DFT results

Crystal; Space group; Method; Density of electronic states g(E) within roughly 0.2 eV on either side of the Fermi level [states/eV per atom]
TaNbMoP3; R3; AM05; 0.415